* Ga4TeSeS2 (Cm): rev-vdW-DF2 calculated lowest direct bandgap 0.788 eV
* CsO2 (I4/mmm), at a (001) biaxial strain of -2%: r²SCAN average DOS within approximately ±0.4 eV of the Fermi level 1.467 states/eV per atom